Simulation summary

Q: What does PBEsol give for randomly placed P atoms on Al sites in NiAl in Pm-3m (6.1 per 100 lattice sites, or 12% of the Al sites)?
A: The shortest distance from P to the nearest P is 3.00 Å, the shortest distance from P to the nearest Al is 2.58 Å, the shortest distance from P to the nearest Ni is 2.20 Å, the shortest distance from Al to the nearest Al is 2.70 Å, the shortest distance from Al to the nearest Ni is 2.37 Å and the shortest distance from Ni to the nearest Ni is 2.50 Å.